formula  symmetry  system  method  result
(116) Ti3NbTc4 surface  #139  -  r2SCAN meta-GGA  workfunction 4.16 eV
Sc5Hf5C2N8  #166  -  r2SCAN meta-GGA  E_f -1.94 eV per atom
MgGaCrO4  #74  -  r2SCAN meta-GGA  net spin moment 0.00 μB/atom
LiZr2Sn3TaO13  #4  interstitial H  derived from HSE06, and from the study of a defect (r2SCAN, against HSE06's band edges, with one trapped carrier's self-interaction removed), and from the study of a defect (r2SCAN, against HSE06's band edges)  defect formation energy of hydrogen in the +1 charge state at the hydrogen donor transition level 1.76 eV